DFT results

compound  space group  case  theory  min. optical phonon freq. at Γ (imag. as negative) [cm⁻¹]  mean clamped-ion dielectric constant  directionally averaged long-wavelength refractive index
NH4At  Imm2, no. 44  under biaxial strain of +1% in the (001) plane  N12  68.56  2.992  1.730